We ran r2SCAN on the Σ43 (335)[1-10] symmetric tilt grain boundary in fcc Cu (pulled along its normal at 0 K with the lateral lattice held, 44-site bicrystal 2.5 Å across at its narrowest with boundaries 12 Å apart) (remark: not checked against measurements; the cell's two boundaries interact) and found that its Δσ_ITS relative to the perfect crystal pulled along the same direction in its primitive cell is -23.1 %.